Relaxed structures from a DFT study of the gas-phase protolysis In(CH3O)Cl2 + CH3OH → In(CH3O)2Cl + HCl

They can include metastable forms and fragments. Learned potentials proposed many of the starting structures.

The reactants' complex (2 C, 2 Cl, 7 H, 1 In and 2 O atoms, singlet), relaxed in ωB97X-D3(BJ):
14
pbc="F F F"
In -1.332 -0.137 0.612
C -0.631 -0.939 -2.114
H -1.683 -0.824 -2.438
H -0.175 -1.73 -2.734
H -0.108 0.011 -2.34
O -0.516 -1.307 -0.753
Cl -2.856 1.498 0.014
Cl -1.33 -0.904 2.797
C 1.714 0.451 1.126
H 2.584 1.107 0.984
H 1.689 0.048 2.149
H 1.745 -0.376 0.405
O 0.501 1.183 0.838
H 0.398 1.919 1.455
